Computed values

Hf2TiRh3 intermetallic (No. 123) | PET-MAD-S 1.6 (machine-learned potential) (remark: without LO-TO splitting) | highest zone-center phonon frequency 230 cm⁻¹
Fe7Ni3 (C2/m) | GGA-PBEsol (remark: without LO-TO splitting) | highest zone-center phonon frequency 327 cm⁻¹
BaIn4Sb2 (barium indium antimonide) (No. 12) | GGA-PBEsol (remark: without LO-TO splitting) | highest zone-center phonon frequency 152 cm⁻¹
Fe2GeO5 (No. 63) | SevenNet-l3i5 (machine-learned potential) (remark: without LO-TO splitting) | highest zone-center phonon frequency 743 cm⁻¹
Ge2SeTe (Pmc21) | rev-vdW-DF2 (remark: without LO-TO splitting) | highest zone-center phonon frequency 201 cm⁻¹
HfZrBi intermetallic (No. 107) | GGA-PBEsol (remark: without LO-TO splitting) | highest zone-center phonon frequency 168 cm⁻¹
Ti2Co3Ge (P63/mmc) | GGA-PBEsol (remark: without LO-TO splitting) | highest zone-center phonon frequency 396 cm⁻¹
WIr2Ga intermetallic (No. 123) | GGA-PBEsol (remark: without LO-TO splitting) | highest zone-center phonon frequency 229 cm⁻¹